Computed values

Co₂CuGa₃ (P4/mmm, No. 123) | r2SCAN | elastic constant (C11) 219 GPa | elastic constant (C12) 133 GPa | elastic constant (C13) 136 GPa | elastic constant (C33) 201 GPa | elastic constant (C44) 95.5 GPa | elastic constant (C66) 95.4 GPa
Sc₂GeS₄ (Pnma, No. 62) | HSE06 | computed least direct gap 1.95 eV | computed band gap with spin-orbit coupling 1.87 eV
Bi3Te4 (Cmmm) | r2SCAN+rVV10 | nearest neighbours (Bi–Te) 3.12 Å
LaRuSiN (P4/nmm, No. 129) | r2SCAN | absorption of a small sphere in water (400 to 700 nm) 13 μm²/μm³ | absorption of a small sphere in water (700 to 1350 nm) 12 μm²/μm³
LaPtGa₂Si (I4mm, No. 107) | r2SCAN | permittivity at 633 nm (ε1) 1.1 | permittivity at 633 nm (ε2) 23
Si₂Te₂I (P-1, No. 2) | HSE06 | computed least direct gap 2.36 eV | computed band gap with spin-orbit coupling 1.87 eV | computed least direct gap with spin-orbit coupling 2.28 eV
CdPd₂PtO₆ (Cmmm, No. 65) | r2SCAN | states at the Fermi level per eV per atom of its element (Cd 4d) 0.004 | states at the Fermi level per eV per atom of its element (Pd 4d) 0.16 | states at the Fermi level per eV per atom of its element (Pt 5d) 0.37 | states at the Fermi level per eV per atom of its element (O 2p) 0.060
Sr₂Pd₂As (C2/m, No. 12) | r2SCAN+rVV10 | formation energy -0.81 eV/atom
PtSnSe₄ (C2/m, No. 12) | HSE06 | computed band gap 1.04 eV
CaCo₂GeP (I4mm, No. 107) | r2SCAN | resistivity times mean free path along worst axis 17.4 ×10⁻¹⁶ Ω m²
Ta5Nb5Rh2 (C2/m) | r2SCAN | mean Bader charge (Ta) 0.15 e | mean Bader charge (Nb) 0.40 e | mean Bader charge (Rh) -1.36 e
La₂Ir₄InSi₃ (P-4m2, No. 115) | r2SCAN | resistivity times mean free path along worst axis 22.5 ×10⁻¹⁶ Ω m²
BaCu₂Si₂ (I4/mmm, No. 139) | r2SCAN | states at the Fermi level 0.40 per eV per atom
Zr₂PtGe (P2₁/m, No. 11) | r2SCAN | mean Bader charge (Zr) 1.66 e | mean Bader charge (Pt) -2.10 e | mean Bader charge (Ge) -1.22 e
La₄PdSn₃ (Pmm2, No. 25) | r2SCAN | resistivity times mean free path along worst axis 105 ×10⁻¹⁶ Ω m² | spin polarisation of current 8 %
Sr₂GdMoO₆ (P2₁/c, No. 14) | r2SCAN+U | electron mass (at 26° from [101]) 1.6 m_e | electron mass (along b) 1.8 m_e | electron mass (at 9° from [10−1]) 1.9 m_e